According to r2SCAN+rVV10, TlErP2Se6 [No. 4] has an elastic constant (C46) of 1.2 GPa.